Formula  Symmetry  Functional  avg. Bader charge (C) [e]  avg. Bader charge (H) [e]  avg. Bader charge (O) [e]  avg. Bader charge (Cl) [e]
C9H4Cl6O4  P21, #4  r2SCAN+rVV10  0.49  0.39  -1.23  -0.17